Simulation summary

Formula  Case  Method  Remark  Result
bare Pt(111)  one impact of a neutral 4 eV Xe atom, incident at 45° from the normal, on a line that passes 1.40 Å from Pt at the top and 1.12 Å from Pt at the top, slab at 0 K, depths below the host's highest atom, negative above it  r2SCAN molecular dynamics  one trajectory, not a mean  rise in potential energy 1.3 fs into the simulation -0.06 eV; rise in potential energy 27.2 fs into the simulation -0.10 eV; rise in potential energy 53.7 fs into the simulation -0.12 eV; rise in potential energy 80.2 fs into the simulation -0.02 eV; rise in potential energy 107.4 fs into the simulation 0.40 eV; rise in potential energy 136.8 fs into the simulation 1.23 eV
p(2×2)-reconstructed Si(100) slab (initially adsorbate-free, tilted dimers) with HCl added at an areal density of 5.1 nm⁻²  recoil ejection of Cl from the surface, PKA: outermost Cl with 1 Cl–Si bond to the surface, E_PKA = 5.14 eV, direction: outward normal, cell: 1.18 nm², temperature: 0 K, one trajectory  r2SCAN molecular dynamics  -  rise in potential energy 10.11 fs into the simulation 0.95 eV; rise in potential energy 22.4 fs into the simulation 2.11 eV; rise in potential energy 35.6 fs into the simulation 2.96 eV; rise in potential energy 55.4 fs into the simulation 3.79 eV; rise in potential energy 79.6 fs into the simulation 4.23 eV
α-cristobalite SiO2(101) with 4.9 OCH3 per nm²  recoil ejection of CH3 from the surface, 1.63 nm² cell, 0 K, one simulation of a 6.186 eV kick along the outward normal to the whole CH3 unit, which is anchored by 1 C-O bond and whose C sits 1.02 Å below the top atom  r2SCAN molecular dynamics  -  rise in potential energy 157.25 fs into the simulation 4.86 eV; rise in potential energy 196.25 fs into the simulation 4.91 eV
Cu(111) without adsorbates  one impact of a neutral 25 eV Ar atom, incidence ⊥ surface, two top-layer Cu atoms 1.39 and 1.43 Å off the incident axis, slab T = 0 K, depth from the top host atom (+ below, − above)  r2SCAN molecular dynamics  one trajectory, not a mean  rise in potential energy 36.6 fs into the simulation 13.77 eV; rise in potential energy 78.4 fs into the simulation 11.24 eV; rise in potential energy 111.6 fs into the simulation 14.34 eV; rise in potential energy 140.1 fs into the simulation 13.88 eV; rise in potential energy 168.5 fs into the simulation 11.12 eV; rise in potential energy 192.2 fs into the simulation 10.25 eV
Si0.5Ge0.5(100)-(2×1), with one H on each dimer atom, then modified (H replaced by F: 3.3 per nm²)  recoil ejection of SiF from the surface, single trajectory, recoil energy 7.502 eV, whole SiF group kicked along the outward surface normal, 3 Si–Ge bonds to the surface, group's Si atom 1.52 Å below the topmost atom, 1.22 nm² cell, 0 K  r2SCAN molecular dynamics  -  rise in potential energy 10.3 fs into the simulation 1.07 eV; rise in potential energy 20.8 fs into the simulation 2.87 eV; rise in potential energy 32.8 fs into the simulation 4.20 eV; rise in potential energy 47.8 fs into the simulation 4.72 eV; rise in potential energy 65.8 fs into the simulation 4.94 eV; rise in potential energy 85.3 fs into the simulation 5.32 eV
bare m-HfO2(-111) surface  one impact of a neutral 15 eV Ar atom, incident along the normal, aimed at a point 0.1 Å from the middle of the widest gap between the top atoms, on a line that passes 0.30 Å from O 2.0 Å below the top and 1.78 Å from Hf 1.5 Å below the top, slab at 0 K, depths below the host's highest atom, negative above it  r2SCAN molecular dynamics  one trajectory, not a mean  rise in potential energy 1.3 fs into the simulation -0.04 eV; rise in potential energy 8.9 fs into the simulation 0.00 eV; rise in potential energy 16.6 fs into the simulation 0.35 eV; rise in potential energy 24.4 fs into the simulation 1.59 eV; rise in potential energy 33 fs into the simulation 5.16 eV; rise in potential energy 42.1 fs into the simulation 10.25 eV
bare W(100)  one impact of a neutral 8 eV He atom, incident along the normal, on a line that passes 1.21 Å from W at the top and 1.58 Å from W at the top, slab at 0 K, depths below the host's highest atom, negative above it  r2SCAN molecular dynamics  one trajectory, not a mean  rise in potential energy 0.7 fs into the simulation 0.05 eV; rise in potential energy 4 fs into the simulation 0.19 eV; rise in potential energy 7.4 fs into the simulation 0.55 eV; rise in potential energy 10.9 fs into the simulation 1.62 eV; rise in potential energy 16.1 fs into the simulation 5.86 eV; rise in potential energy 20.4 fs into the simulation 7.25 eV
graphite (0001)  one impact of a neutral 48 eV Ar atom, incidence ⊥ surface, two top-layer C atoms 0.08 and 1.36 Å off the incident axis, slab T = 0 K, depth from the top host atom (+ below, − above)  r2SCAN molecular dynamics  one trajectory, not a mean  rise in potential energy 0.9 fs into the simulation -0.03 eV; rise in potential energy 5.1 fs into the simulation 0.20 eV; rise in potential energy 9.4 fs into the simulation 2.30 eV; rise in potential energy 14 fs into the simulation 11.11 eV; rise in potential energy 18.3 fs into the simulation 21.97 eV; rise in potential energy 20.5 fs into the simulation 21.92 eV